{"formula": "NbPt2", "sg": "Immm", "case": "(001) surface, 12.7 Å film", "xc": "GGA-PBEsol", "mean nearest-neighbour (NN) spacing [Å]": 2.771, "slab thickness between the outermost nuclei [Å]": 11.12, "minimum atomic pair distance r_min [Å]": 2.764}
{"formula": "NiAgIn", "sg": "P3m1", "case": "(11-20) surface, 6.6 Å film", "xc": "r2SCAN meta-GGA", "mean nearest-neighbour (NN) spacing [Å]": 2.659, "slab thickness between the outermost nuclei [Å]": 5.109, "minimum atomic pair distance r_min [Å]": 2.570}
{"formula": "tetragonal silicon diselenide (SiSe₂)", "sg": "I4̄2d, No. 122", "case": "(110)-oriented surface, 8.0 Å thick layer", "xc": "GGA-PBE", "mean nearest-neighbour (NN) spacing [Å]": 2.230, "slab thickness between the outermost nuclei [Å]": 8.359, "minimum atomic pair distance r_min [Å]": 2.094}
{"formula": "tetragonal gallium phosphate (GaPO₄)", "sg": "I4̄, No. 82", "case": "(100)-oriented surface, 10.0 Å thick layer", "xc": "GGA-PBE", "mean nearest-neighbour (NN) spacing [Å]": 1.595, "slab thickness between the outermost nuclei [Å]": 9.346, "minimum atomic pair distance r_min [Å]": 1.465}
{"formula": "trigonal InSc₂N₃", "sg": "P3m1, No. 156", "case": "(112̄0)-oriented surface, 5.2 Å thick layer", "xc": "DFT-LDA", "mean nearest-neighbour (NN) spacing [Å]": 2.018, "slab thickness between the outermost nuclei [Å]": 3.506, "minimum atomic pair distance r_min [Å]": 1.966}
{"formula": "cubic aluminum phosphide", "case": "(110)-oriented surface, 15.6 Å thick layer", "xc": "GGA-PBE", "mean nearest-neighbour (NN) spacing [Å]": 2.364, "slab thickness between the outermost nuclei [Å]": 13.99, "minimum atomic pair distance r_min [Å]": 2.332}
{"formula": "Hf2SnS3Se3", "sg": "Cm", "case": "sheet, 2 layers", "xc": "PBE+D3(BJ)", "mean nearest-neighbour (NN) spacing [Å]": 2.590, "vertical height h between the lowest and highest atoms [Å]": 9.401, "mean interlayer distance [Å]": 6.015}
{"formula": "tetragonal ScAlN₂", "sg": "P4/mmm, No. 123", "case": "(110)-oriented surface, 6.5 Å thick layer", "xc": "GGA-PBE", "mean nearest-neighbour (NN) spacing [Å]": 2.077, "slab thickness between the outermost nuclei [Å]": 4.411, "minimum atomic pair distance r_min [Å]": 1.964}
{"formula": "dicopper antimonide (Cu₂Sb)", "case": "(100)-oriented film, approximately 8 Å thick, with Au on the outermost Cu sites", "xc": "GGA-PBE", "mean nearest-neighbour (NN) spacing [Å]": 2.660, "vertical height h between the lowest and highest atoms [Å]": 7.703, "substituent–host nearest-neighbor distance in the film [Å]": 2.682}
{"formula": "trigonal Hg₂SSe", "sg": "P3m1, No. 156", "case": "(112̄0)-oriented surface, 6.4 Å thick layer", "xc": "GGA-PBEsol", "mean nearest-neighbour (NN) spacing [Å]": 2.509, "slab thickness between the outermost nuclei [Å]": 4.645, "minimum atomic pair distance r_min [Å]": 2.436}
{"formula": "tetragonal lithium indium oxide", "case": "(110)-oriented surface, 4.6 Å thick layer", "xc": "r2SCAN meta-GGA", "mean nearest-neighbour (NN) spacing [Å]": 2.024, "slab thickness between the outermost nuclei [Å]": 3.054, "minimum atomic pair distance r_min [Å]": 1.965}
{"formula": "monoclinic Mg₂CaCl₆", "sg": "C2/m, No. 12", "case": "two-dimensional crystal, thickness 1 layer", "xc": "r2SCAN+D3(BJ)", "mean nearest-neighbour (NN) spacing [Å]": 2.520, "vertical height h between the lowest and highest atoms [Å]": 2.873, "a [Å]": 3.743, "lattice constant b [Å]": 19.63}
{"formula": "monoclinic Ni₂GeSi", "sg": "P2₁, No. 4", "case": "(100)-oriented surface, 4.7 Å thick layer", "xc": "GGA-PBE", "mean nearest-neighbour (NN) spacing [Å]": 2.351, "slab thickness between the outermost nuclei [Å]": 3.277, "minimum atomic pair distance r_min [Å]": 2.285}
{"formula": "trigonal AuYS₂", "sg": "P3m1, No. 156", "case": "(112̄0)-oriented surface, 8.8 Å thick layer", "xc": "GGA-PBE", "remark": "doubtful: the cells may differ in a second way, such as a distortion that only some of them made, so their differences needn't come from the stated change", "mean nearest-neighbour (NN) spacing [Å]": 2.477, "minimum atomic pair distance r_min [Å]": 2.361}
{"formula": "monoclinic TaNbAl₆", "sg": "C2/m, No. 12", "case": "(010)-oriented surface, 9.6 Å thick layer", "xc": "GGA-PBEsol", "mean nearest-neighbour (NN) spacing [Å]": 2.692, "slab thickness between the outermost nuclei [Å]": 7.715, "minimum atomic pair distance r_min [Å]": 2.644}
{"formula": "Ga₂PAs", "case": "(100)-oriented film, ~8 Å thick ({11-20} of the parent hexagonal lattice), outermost As replaced by N", "xc": "GGA-PBE", "mean nearest-neighbour (NN) spacing [Å]": 2.149, "vertical height h between the lowest and highest atoms [Å]": 6.021, "substituent–host nearest-neighbor distance in the film [Å]": 1.884}